PET-OMAD-S (machine-learned potential) run on SnSi3C2Ge2 (Pm), +1.5% shear strain between [001] and [010] finished: energy relative to the unstrained cell = 0.095 meV/atom, shear stress = 0.396 GPa
PBE+D3(BJ) run on hexagonal WSSe (P6̄m2, hexagonal), -0.8% (0001) biaxial strain finished: energy relative to the unstrained cell = 2.299 meV/atom, mean in-plane stress, positive in tension = -2.272 GPa
r2SCAN run on monoclinic Na₃AlP₂ (C2/c, monoclinic), -4.5% biaxial strain parallel to (001), zero out-of-plane strain (remark: doubtful) finished: energy relative to the unstrained cell = 21.83 meV/atom
PET-OMAD-S (machine-learned potential) run on monoclinic ordered Ga₀.₇₅Al₀.₂₅As (Pm, monoclinic), +1% (001) biaxial strain finished: energy relative to the unstrained cell = 2.151 meV/atom, mean in-plane stress, positive in tension = 1.484 GPa
PBE+D3(BJ) run on trigonal ordered WS₀.₂₅Se₁.₇₅ (P3m1, trigonal), +2% biaxial strain parallel to (0001), zero out-of-plane strain finished: energy relative to the unstrained cell = 10.67 meV/atom, mean in-plane stress, positive in tension = 4.484 GPa
PET-MAD-S 1.6 (machine-learned potential) run on trigonal ordered ZnSe₀.₅Te₀.₅ (P3m1, trigonal), -1.5% (112̄0) biaxial strain finished: energy relative to the unstrained cell = 3.588 meV/atom, mean in-plane stress, positive in tension = -1.534 GPa
PET-OMat-S (machine-learned potential) run on Pb2ZrSnO6 (P4mm), -1.5% biaxial strain in the (100) plane finished: energy relative to the unstrained cell = 5.281 meV/atom, mean in-plane stress, positive in tension = -4.030 GPa
PBEsol run on monoclinic CrPtO₂ (C2/m, monoclinic), +1% (010) biaxial strain finished: energy relative to the unstrained cell = 3.183 meV/atom, mean in-plane stress, positive in tension = 4.798 GPa